First-principles data

* SiOCH model surface of methylated a-SiO2 (2.8 Si-CH3/nm², 1.4 OH/nm²), reaction O-H* + TiCl4 → O-TiCl3* + HCl, 1.45 nm² cell: ωB97M-V//r2SCAN+rVV10 (remark: not checked against measurements; one patch of a glass that a learned potential made; the slab may have a lower form) reaction energy (from the separated reactants to the adsorbed products) -0.61 eV, reaction energy (from the separated reactants to the separated products) -0.30 eV, desorption energy of the gaseous product 0.31 eV
* amorphous Al2O3 with 7.2 F per nm², N atom (bonded to H and 2 C, and to Al of the surface) of intact adsorbed HNMe2, coverage 0.90 per nm²: r2SCAN ΔSCF on r2SCAN+rVV10 geometries (remark: not checked against measurements; one small patch, and a learned potential made the glass; the surface is metastable, as it has a lower form) core-level N 1s binding-energy shift (relative to N bonded to H and 2 C in gaseous HNMe2) 2.37 eV, initial-state part of the N 1s shift (relative to N bonded to H and 2 C in gaseous HNMe2) 3.44 eV, final-state (screening) part of the N 1s shift (relative to N bonded to H and 2 C in gaseous HNMe2) -1.07 eV